Computed values

Crystal  Space group  Method  Result
ScHfNiSi2  C2/m  r2SCAN meta-GGA  interband ε2 (3 eV) 12; interband ε2 (5 eV) 9.9
SrRh2Sn2  P4/nmm  r2SCAN meta-GGA  interband ε2 (0.5 eV) 99; interband ε2 (0.75 eV) 50; interband ε2 (1 eV) 38; interband ε2 (1.25 eV) 29; interband ε2 (1.5 eV) 19; interband ε2 (2 eV) 12
YNiPdSn  F-43m  r2SCAN meta-GGA  interband ε2 (0.5 eV) 52; interband ε2 (0.75 eV) 36; interband ε2 (1 eV) 28; interband ε2 (1.25 eV) 25; interband ε2 (1.5 eV) 21; interband ε2 (2 eV) 17
Ca2Rh2As  C2/c  r2SCAN meta-GGA  interband ε2 (0.5 eV) 36; interband ε2 (0.75 eV) 34; interband ε2 (1 eV) 28; interband ε2 (1.25 eV) 23; interband ε2 (1.5 eV) 21; interband ε2 (2 eV) 16
Zr5AuSb3  P63/mcm  r2SCAN meta-GGA  interband ε2 (0.5 eV) 66; interband ε2 (0.75 eV) 48; interband ε2 (1 eV) 35; interband ε2 (1.25 eV) 29; interband ε2 (1.5 eV) 22; interband ε2 (2 eV) 18
Ti3Rh4Zn  P4/mmm  r2SCAN meta-GGA  interband ε2 (0.5 eV) 50; interband ε2 (0.75 eV) 32; interband ε2 (1 eV) 24; interband ε2 (1.25 eV) 24; interband ε2 (1.5 eV) 20; interband ε2 (2 eV) 18
Mg2Zr2Pt3  R3m  r2SCAN meta-GGA  interband ε2 (0.5 eV) 34; interband ε2 (0.75 eV) 46; interband ε2 (1 eV) 59; interband ε2 (1.25 eV) 51; interband ε2 (1.5 eV) 32; interband ε2 (2 eV) 16
SrCaAuAl  Amm2  r2SCAN meta-GGA  interband ε2 (3 eV) 5.0; interband ε2 (5 eV) 4.3
Cu5Ga  R32  r2SCAN meta-GGA  interband ε2 (0.5 eV) 51; interband ε2 (0.75 eV) 13; interband ε2 (1 eV) 36; interband ε2 (1.25 eV) 33; interband ε2 (1.5 eV) 29; interband ε2 (2 eV) 8.1
CrIr3  P63/mmc  r2SCAN meta-GGA  interband ε2 (3 eV) 32; interband ε2 (5 eV) 9.3
Sc3Ni7Al2  R-3m  r2SCAN meta-GGA  interband ε2 (3 eV) 11; interband ε2 (5 eV) 6.5
Hf4InSnB2  P-6m2  r2SCAN meta-GGA  interband ε2 (3 eV) 13; interband ε2 (5 eV) 9.4
La2CoPtC  P4/mmm  r2SCAN meta-GGA  interband ε2 (3 eV) 10; interband ε2 (5 eV) 8.4
Nb11W5  Pm-3m  r2SCAN meta-GGA  interband ε2 (0.5 eV) 33; interband ε2 (0.75 eV) 17; interband ε2 (1 eV) 15; interband ε2 (1.25 eV) 17; interband ε2 (1.5 eV) 19; interband ε2 (2 eV) 20
Mg7In3  C2/m  r2SCAN meta-GGA  interband ε2 (0.5 eV) 123; interband ε2 (0.75 eV) 77; interband ε2 (1 eV) 57; interband ε2 (1.25 eV) 49; interband ε2 (1.5 eV) 44; interband ε2 (2 eV) 17
Ag5Au2In  Pbam  r2SCAN meta-GGA  interband ε2 (3 eV) 3.1; interband ε2 (5 eV) 3.8